First-principles data

According to DD-RSH-CAM, a substitutional Cr impurity at the Cu site in orthorhombic copper selenophosphate (Pmn2$_1$) (site at 0 0.15 0, multiplicity 2, Wyckoff letter a) has a trap level E$_t$ − E$_v$ (+/0) of 0.67 eV and a trap depth E$_c$ − E$_t$ (+/0) of 0.60 eV.
At the r²SCAN level, monoclinic Na$_3$Au$_2$Sn$_4$ (C2/m) shows an electric field gradient V$_{zz}$ at Au of 39.0 ×10²¹ V/m², an Au quadrupolar asymmetry parameter η$_Q$ of 0.08, a magnitude of the Au quadrupole coupling constant of 515 MHz and a maximum gold nuclear quadrupole resonance (NQR) frequency of 258 MHz.
At the r²SCAN level, amorphous SrO on monolayer WS2 (remark: a learned potential made the glass; this method failed its lab check) shows an insulator mass density ρ of 4.264 g cm⁻³ and a gate dielectric optical permittivity ε$_{opt}$ of 3.365.
According to r²SCAN + spin-orbit coupling, monoclinic NiPt$_6$Cu$_5$ (P2/m) has a m$_{orb}$(Ni) for M ∥ b of -0.003 μB and an orbital contribution to the Ni magnetic moment with spins oriented along [1 0 0.15] of 0.057 μB.
At the r²SCAN level, tetragonal BaMg$_2$PtGa (P4/mmm) shows an electric field gradient V$_{zz}$ at Ba of -0.78 ×10²¹ V/m², a Ba quadrupolar asymmetry parameter η$_Q$ of 0.00, a magnitude of the Ba quadrupole coupling constant of 4.47 MHz, a maximum barium nuclear quadrupole resonance (NQR) frequency of 2.24 MHz and a Mg quadrupolar asymmetry parameter η$_Q$ of 0.24.
According to r²SCAN, tetragonal SrScPt$_2$Cu (I-4m2) has an electric field gradient V$_{zz}$ at Pt of 26.6 ×10²¹ V/m² and a Pt quadrupolar asymmetry parameter η$_Q$ of 0.48.
According to r²SCAN, tetragonal ScPtCuAu (I-4m2) has a magnitude of the Au quadrupole coupling constant of 151 MHz and a maximum gold nuclear quadrupole resonance (NQR) frequency of 75.4 MHz.
At the HSE06 + spin-orbit coupling level, holes in La6CrO12 (R-3) (remark: The holes are so heavy that they may hop rather than move in bands, which the calculation assumes) shows a maximum power factor divided by relaxation time at 300 K of 14 ×10¹⁰ W/(m K² s), a maximum power factor divided by relaxation time at 600 K of 15 ×10¹⁰ W/(m K² s) and a maximum power factor divided by relaxation time at 900 K of 15 ×10¹⁰ W/(m K² s).
According to r²SCAN with HSE06 band edges, Ba on the La site in tetragonal BaLa$_2$ZnO$_5$ (I4/mcm) (remark: further charges may be stable) has a trap level E$_t$ − E$_v$ (0/-) of 0.63 eV and a trap depth E$_c$ − E$_t$ (0/-) of 4.02 eV.
At the r²SCAN level, the 193Ir Mössbauer spectrum of tetragonal MnIrAl$_2$ (I4/mmm) shows a QS(Ir) of 2.67 mm/s, an electric field gradient V$_{zz}$ at Ir of 17.3 ×10²¹ V/m² and an Ir quadrupolar asymmetry parameter η$_Q$ of 0.00.
According to r²SCAN with HSE06 band edges, a substitutional Cl impurity at the O site in orthorhombic Ra$_2$In$_2$O$_5$ (Ima2) (Wyckoff 8c, x = 0.14, y = 0.05, z = 0.48, in the chemical potential limit that most favors the defect) has a defect formation energy with E$_F$ halfway between the VBM and CBM of 0.64 eV.
At the r²SCAN+U level, Hg2NiPoO6 (R-3) shows an electric field gradient V$_{zz}$ at Hg of 37.9 ×10²¹ V/m², a Hg quadrupolar asymmetry parameter η$_Q$ of 0.02, a magnitude of the Hg quadrupole coupling constant of 355 MHz and a maximum mercury nuclear quadrupole resonance (NQR) frequency of 177 MHz.
According to r²SCAN, tetragonal ZrRhPtGa (I-4m2) has an electric field gradient V$_{zz}$ at Pt of -3.74 ×10²¹ V/m² and a Pt quadrupolar asymmetry parameter η$_Q$ of 0.00.
At the r²SCAN + spin-orbit coupling level, rhombohedral Fe$_3$InSnS$_2$ (R-3m) shows an orbital moment μ$_L$ of S for spins parallel to the a axis of -0.002 μB.
At the r²SCAN+U level, rhombohedral Ni$_2$FePdO$_6$ (R3) shows a Ni c-axis RMS displacement at 298 K of 0.064 angstrom, a u$_{rms}$,⊥c(Ni, 298 K) of 0.060 angstrom, a Fe c-axis RMS displacement at 298 K of 0.069 angstrom, a u$_{rms}$,⊥c(Fe, 298 K) of 0.065 angstrom, a Pd c-axis RMS displacement at 298 K of 0.054 angstrom and a u$_{rms}$,⊥c(Pd, 298 K) of 0.054 angstrom.
According to r²SCAN + spin-orbit coupling, monoclinic NiCo$_2$IrSe$_8$ (P2/m) has an orbital contribution to the Ni magnetic moment with spins oriented along [0.17 0 1] of 0.071 μB and an orbital contribution to the Co magnetic moment with spins oriented along [0.17 0 1] of 0.067 μB.
According to DD-RSH-CAM, the Se vacancy in orthorhombic SrLaAuSe$_2$S (Cmcm) (remark: further charges may be stable) has a trap level E$_t$ − E$_v$ (2+/0) of 0.78 eV and a trap depth E$_c$ − E$_t$ (2+/0) of 1.56 eV.
According to r²SCAN, Ba12Pd6Ag (Im-3) has an electric field gradient V$_{zz}$ at Ba of 4.56 ×10²¹ V/m², a Ba quadrupolar asymmetry parameter η$_Q$ of 0.84, a magnitude of the Ba quadrupole coupling constant of 26.0 MHz, a maximum barium nuclear quadrupole resonance (NQR) frequency of 14.4 MHz, an electric field gradient V$_{zz}$ at Pd of 7.55 ×10²¹ V/m² and a Pd quadrupolar asymmetry parameter η$_Q$ of 0.57.
According to HSE06 + spin-orbit coupling, rhombohedral BiScTe$_3$ (R3m) has a S (undoped, τ ∝ 1/DOS, 900 K) of 8 uV/K.
According to r²SCAN, Ni2IrPd (Pmmm) has an electric field gradient V$_{zz}$ at Ir of 7.30 ×10²¹ V/m² and an Ir quadrupolar asymmetry parameter η$_Q$ of 0.00.
According to r²SCAN + spin-orbit coupling, tetragonal CaV$_2$Al$_4$ (I4/mmm) has a magnetocrystalline anisotropy (MCA) of -0.048 meV per magnetic atom.
At the HSE06 + spin-orbit coupling level, CB electrons in monoclinic TlBe$_2$F$_5$ (C2/c) shows a maximum power factor divided by relaxation time at 900 K of 17 ×10¹⁰ W/(m K² s).
At the r²SCAN level, cubic ordered Ba$_{0.75}$Sr$_{0.25}$Au (Im-3m) shows an Au quadrupolar asymmetry parameter η$_Q$ of 0.00, a magnitude of the Au quadrupole coupling constant of 113 MHz and a maximum gold nuclear quadrupole resonance (NQR) frequency of 56.6 MHz.
According to r²SCAN + spin-orbit coupling, trigonal VMo$_2$NiP$_4$ (P-3m1) has an orbital contribution to the V magnetic moment with spins oriented along [0.50 1 0.29] of 0.000 μB.